Sn4S5Se3 in Pm, monoclinic, Pm configuration, 33% heteroatomic pairs; MACE-MPA-0+D3(BJ) (machine-learned potential); energy relative to the Pm order with 50% unlike pairs: 8.780 meV/atom
In2SeS in Cm, monoclinic; PET-MAD-S 1.6+D3(BJ) (machine-learned potential); energy relative to the Pm order with 50% unlike pairs: 2.229 meV/atom
MgZnGe2O4 in Pm, monoclinic, Pm configuration, 42% heteroatomic pairs; r2SCAN meta-GGA; energy relative to the Pm order with 50% unlike pairs: -101.5 meV/atom